Calculations on Fr₂H₆Ti in P3̄m1, #164 (same cell size and shape as Fr₂HfH₆) with HSE06 yield a calculated smallest direct gap of 3.022 eV, a shear modulus (Hill average) of 4.84 GPa, a Young's modulus (Hill average) of 12.09 GPa, an elastic constant C11 of 22.84 GPa, an elastic constant C12 of 7.51 GPa and an elastic constant C13 of 2.38 GPa.